Ba2Sr6Pd (Fm-3m) by r²SCAN => mass density 3.16 g cm⁻³
Zn₅Ag₄Mg₂ (Fmmm) by r²SCAN => mass density 6.78 g cm⁻³
Al₃MoHf₄ (P4/mmm) by r²SCAN (remark: elastically unstable) => mass density 9.98 g cm⁻³
SnIn₃La₂ (Pmm2) by r²SCAN => mass density 6.97 g cm⁻³
Sn₄GaCu₃La₂ (P4̄m2) by r²SCAN => mass density 7.61 g cm⁻³
CrOF₃ (P4₁) by r²SCAN+U (remark: elastically unstable) => mass density 3.53 g cm⁻³
Pt₈CaSrB₂ (P6/mmm) by r²SCAN => mass density 14.4 g cm⁻³
WTa₂Te₂Se₄ (P3m1) by r²SCAN+rVV10 => mass density 8.54 g cm⁻³